DFT results

diamond cubic Si (Fd-3m), Pt on Si's site next to interstitial H, charge +1, atom: Si with 1 H at 1.75 Å, 3 Si at 2.32 to 2.37 Å and 1 Pt at 2.42 Å, 1.8 Å from the defect
functional: PBEsol ΔSCF on r²SCAN geometries
remark: such values missed their lab check; one k-point can split like atoms by about 0.3 eV; the frozen core may make Si's shifts 10 to 20% too large; less sure, as charge may have moved towards the hole
ΔBE(Si 2p) vs. defect-free bulk: 0.57 eV